YAgSe2 (No. 19) / PBEsol / formation energy per atom -1.21 eV per atom
Sn2Ge3Si3 (Pm) / LDA / formation energy per atom 0.08 eV per atom
Nb2CSi (No. 25) / HSE06 / formation energy per atom -0.24 eV per atom
YRu2Cu2C (No. 123) / PBEsol / formation energy per atom -0.09 eV per atom
CdZn4Se2Te3 (No. 160) / r2SCAN / formation energy per atom -0.62 eV per atom
Ti3W2 (No. 166) / LAK / formation energy per atom 0.03 eV per atom
Hf2WSe2Te4 (No. 156) / HSE06 (remark: doubtful: it includes the strain energy of another functional's geometry) / formation energy per atom -0.75 eV per atom
Hg5S4Se (No. 160) / PBEsol / formation energy per atom -0.20 eV per atom
TaNbV (No. 74) / PBEsol / formation energy per atom 0.04 eV per atom
HfPdNiCu (No. 47) / LDA / formation energy per atom -0.39 eV per atom
Cu2InGaTe4 (No. 121) / PBEsol / formation energy per atom -0.22 eV per atom
Mg3Cd2ZnSe6 (P-4m2) / r2SCAN / formation energy per atom -1.12 eV per atom